CaAgF4 (#140) / DFT-r2SCAN / lattice constant a: 5.509 Å / lattice constant c: 10.87 Å [lab value: a = 5.493, c = 10.86 Å (KBrF4 type)]
(100) ordered Ga0.6Al0.4As0.4Sb0.6 surface (#119), d_slab = 8.4 Å / DFT-r2SCAN (remark: doubtful: the cells may differ in a second way, such as a distortion that only some of them made, so their differences needn't come from the stated change) / surface energy: 0.63 J/m²
(100) VNbO4 surface (#35), d_slab = 9.9 Å / BEEF-vdW (remark: doubtful: it includes the strain energy of another functional's geometry) / surface energy: 0.86 J/m²
(11-20) Ti2GaC surface (#160), d_slab = 4.6 Å / DFT-r2SCAN / density of states within about 0.2 eV of the Fermi level: 0.797 states/eV per atom
NbMo3S4Se4 (#187) / HSE06+D3(BJ) / energy of formation: -0.93 eV per atom
half-Heusler yttrium palladium bismuthide, neutral Va_Bi, calculated in a cell of 24 atoms / DFT-r2SCAN / mean outward shift of the defect site's first shell of neighbours: 0.078 Å / largest shift of a host atom: 0.078 Å
L12 Pt3Ag, Li_Pt, site fraction 1/24 / r2SCAN-L (remark: doubtful: it includes the strain energy of another functional's geometry) / substitution energy: -0.98 eV
HfTi5Ga6 (#71), neutral Ti_Ga (next to 4 Ga, 1 Hf and 7 Ti), pure-element reservoirs, 36-atom supercell / DFT-r2SCAN / defect formation energy: 1.22 eV
Li4Sr4Bi3Sb (#107) / DFT-r2SCAN / energy of formation: -1.03 eV per atom
AuAg14Zn (Amm2) / DFT-PBEsol / density of states within about 0.4 eV of the Fermi level: 0.254 states/eV per atom
In3GaO6 (R-3), Zn substituting for Ga (site 2 of 2), 1 in 4 / DFT-PBEsol / calculated widest gap near the Fermi level: 1.101 eV / calculated gap between filled and empty levels: 0.000 eV
Hf2ZrSnSe8 (#156) / r2SCAN+D3(BJ) / lattice constant a: 3.777 Å / lattice constant c: 24.85 Å
Al2AsSb (C2/m), Si substituting for Sb, 1 in 18 / DFT-HSE06 / density of states within about 0.4 eV of the Fermi level: 0.309 states/eV per atom
NiCu2Si (#119) / DFT-HSE06 (remark: doubtful: it includes the strain energy of another functional's geometry) / energy of formation: -0.17 eV per atom
(100) Ni6SnTe2 surface (#107), d_slab = 7.5 Å / DFT-HSE06 / density of states within about 0.2 eV of the Fermi level: 0.450 states/eV per atom
Ti2IrAl3 (P63/mmc), Ru substituting for Ir, 1 in 6 / DFT-r2SCAN / lattice constant a: 5.142 Å / lattice constant c: 8.116 Å / mean distance from the doped site to its 6 nearest neighbours: 2.518 Å / change in volume per atom: -0.056 %
WPd4, (001)-oriented film, ≈8-Å-thick layer / DFT-r2SCAN / density of states within about 0.2 eV of the Fermi level: 0.796 states/eV per atom
Ni2AuIn2 (#127), Pb_In, site fraction 1/12 / DFT-HSE06 / substitution energy: 0.59 eV
MgSeO4 (I-4) / DFT-PBEsol / calculated widest gap near the Fermi level: 4.056 eV / calculated gap between filled and empty levels: 4.056 eV
ordered CdS0.2Se0.8 (#8), Ga_Cd (site 1 of 5), site fraction 1/15 / DFT-r2SCAN / lattice constant a: 14.25 Å / lattice constant b: 4.306 Å / lattice constant c: 10.50 Å / mean distance from the doped site to its 4 nearest neighbours: 2.492 Å / change in volume per atom: -0.333 %
KMnCl3 (potassium manganese chloride) (#2) / PBEsol+DMFT / largest lasting moment of a d shell in the paramagnet: 4.849 μB / largest instantaneous moment of a d shell: 4.864 μB
Sn3S4Se2 (#12), isolated sheet, 2 layers thick / PBEsol+D3(BJ) / calculated band gap: 0.88 eV
In3AlPSb3 (R3m) / DFT-r2SCAN / energy of formation: -0.24 eV per atom
(001) Zr2O surface (#58), d_slab = 9.6 Å / r2SCAN+D3(BJ)-ATM / work function: 3.20 eV